{"compound": "amorphous In-Ga-Zn-O (In:Ga:Zn = 1:3:2)", "system": "O atom (of a hydroxyl; neighbours Zn at 2.07 Å (which has 4 O), In at 2.12 Å (5 O); H at 0.974 Å; 0.97 Å from the defect) at interstitial H (charge +1; as a hydroxyl; nearest metals Zn at 2.4 Å, Zn at 2.5 Å, In at 2.6 Å, Ga at 2.6 Å and In at 2.7 Å)", "method": "LAK on r2SCAN geometries", "remark": "such values missed their lab check; a learned potential made the glass", "NQCC C_Q for ¹⁷O [MHz]": -5.94, "η (EFG)": 0.26}
{"compound": "a Si dangling bond (backed by two Si and one O) with B in place of the Si near the interface of Al2O3 on Si(001)", "system": "0.6 Å into the Si from interface 2, the lower (001) face of Si against Al2O3", "method": "r²SCAN", "remark": "one site in one model; not checked against measurements", "passivation reaction energy (negative if exothermic) exchanging atoms with α-rhombohedral B and Si (Fermi level at mid-gap of Si) [eV]": -0.08}
{"compound": "gas-phase dissociative ionization e⁻ + HfBr(NMe2) → HfBr + NMe2⁺ + 2 e⁻", "method": "r2SCAN-D4//ωB97X-D3(BJ)", "remark": "not checked against measurements; the spin-orbit correction may lower a closed shell slightly too much; a ground state's spin is unsure; the ion is taken intact, though it has a lower isomer", "reaction threshold energy from thermochemistry at 0 K [eV]": 12.71}
{"compound": "hydrogen-terminated silicon (110) with one Si-H bond per top-layer atom", "system": "etch step (*Si)(*SiH)2SiCl + HCl(g) → (*SiH)2SiCl2 + *SiH (HCl breaking the Si-Si back bond), periodic slab with a lateral area of 1.25 nm²", "method": "transition-state theory on r2SCAN+rVV10", "remark": "this method missed its lab check on barriers", "base-10 logarithm of the reaction rate in s⁻¹ per unoccupied site, starting from the gaseous reactant at 1 Torr and 25 °C": -31.8, "base-10 logarithm of the reaction rate in s⁻¹ per unoccupied site, starting from the gaseous reactant at 1 Torr and 250 °C": -16.6, "base-10 logarithm of the reaction rate in s⁻¹ per unoccupied site, starting from the gaseous reactant at 1 Torr and 600 °C": -8.4, "log10 of the forward rate constant (s⁻¹) at 25 °C, starting from the adsorbed reactant": -25.4, "log10 of the forward rate constant (s⁻¹) at 250 °C, starting from the adsorbed reactant": -9.2}
{"compound": "zinc-blende aluminum arsenide", "space_group": "F-43m, no. 216", "system": "interstitial titanium atom", "method": "HSE", "remark": "a lower state may be missing; less sure for a partly filled d or f shell; this method missed its lab check", "(2+/+) CTL above the VBM [eV]": 0.72, "(2+/+) CTL below the CBM [eV]": 1.37}
{"compound": "aqueous conversion of [Fe(CN)(H2O)5]²⁺ (octahedral, sextet, ligand bound by 1 C) to [Fe(HCN)(OH)(H2O)4]²⁺ (octahedral, sextet, ligand bound by 1 N, protonated at C)", "system": "balanced by liquid water; ligand, in any protonation state: cyanide", "method": "r2SCAN-D4/SMD//B3LYP-D4 with no outer waters", "remark": "not checked against measurements", "ΔG° at 25 °C [kJ/mol]": -24.2}
{"compound": "cubic scandium oxide", "system": "interstitial zinc atom", "method": "DD-RSH-CAM", "remark": "a lower state may be missing; this method missed its lab check", "maximum stable charge state, q_max [e]": 2, "lowest charge state that is stable [e]": -2}
{"compound": "Zr6PtSb2", "space_group": "P-62m", "system": "r2SCAN structure", "method": "PBEsol + Boltzmann transport with a constant mean free path", "remark": "not checked against measurements", "three-axis average of the transverse orbital MR at a field-mean free path product of 100 T nm [%]": 0.99, "three-axis average of the transverse orbital MR at a field-mean free path product of 1000 T nm [%]": 39, "orbital magnetoresistance with field parallel to current (average of three axes, B times mean free path = 100 T nm) [%]": 0.58, "orbital magnetoresistance with field parallel to current (average of three axes, B times mean free path = 1000 T nm) [%]": 21}
{"compound": "acid–base equilibrium [Ru(C6H5O2)(H2O)4]²⁺ ⇌ H⁺ + [Ru(C6H4O2)(H2O)4]⁺ in aqueous medium", "system": "ligand, in any protonation state: catecholate", "method": "PBE0-D3(BJ)/SMD//B3LYP-D4 with 12 explicit outer waters", "remark": "the same calculation in ωB97M-V/SMD missed its lab check; the method's mean absolute error on like measurements is 2.2 log units", "−log K_a at 25 °C": 0.7}
{"compound": "a Si dangling bond (backed by two Si and one O) near the interface of HfO2/SiO2 on Si(001)", "system": "0.6 Å into the Si from interface 1, the upper (001) face of Si against SiO2, total charge 0, reaction: Si-Cl + H2O → Si-OH + HCl", "method": "HSE", "remark": "one path at one site in one model; the bonds that change differ from those named; not checked against measurements", "forward activation energy [eV]": 0.47, "barrier height for the reverse reaction [eV]": 3.14, "energy difference between final and initial states, E_f − E_i [eV]": -2.68}
{"compound": "Al2Ca", "space_group": "Fd-3m, no. 227", "system": "aluminum vacancy", "method": "RPBE + transition-state theory with r2SCAN vibrations", "remark": "the same calculation in r2SCAN missed its lab check on diffusion in compounds", "log10 of the defect diffusion coefficient in cm²/s at 300 °C": -8.4}
{"compound": "InGaZnO4 (amorphous, 6.9 surface OH per nm²)", "system": "Cl atom (in Cl5Si2; bonded to Si; one of 5 alike) of reacted Si2Cl6 (split into Cl5Si2 (on O) and Cl (on Ga)), adsorbed at a surface density of 0.86 × 10¹⁴ per cm²", "method": "r2SCAN ΔSCF on r2SCAN+rVV10 geometries", "remark": "not checked against measurements; one small patch, and a learned potential made the glass; the surface is metastable, as it has a lower form; other products may be lower", "Cl 2p3/2 BE shift (reference: Cl attached to Si in Si2Cl6 vapor) [eV]": -1.42, "initial-state component of the Cl 2p3/2 binding energy shift with respect to Cl bound to Si in gaseous Si2Cl6 [eV]": -0.65, "screening contribution to the Cl 2p3/2 binding energy shift with respect to Cl bound to Si in gaseous Si2Cl6 [eV]": -0.77}